Simulation summary

Task: estimate the r2SCAN with spin–orbit coupling result for electrons in Mo2Se3S [P-6m2] (remark: The undoped crystal's own electrons and holes change the coefficient by 10 μV/K or more up to 10¹⁸ per cm³ at 600 K and up to 10¹⁹ at 900 K, and the second set's often at heavier doping and lower temperature too. Those values hang on the gap, and on giving electrons and holes the same relaxation time. r2SCAN usually makes a gap too narrow).
Answer: maximum PF/τ at 300 K 4.3 ×10¹⁰ W/(m K² s), maximum PF/τ at 600 K 8.0 ×10¹⁰ W/(m K² s) and maximum PF/τ at 900 K 11 ×10¹⁰ W/(m K² s)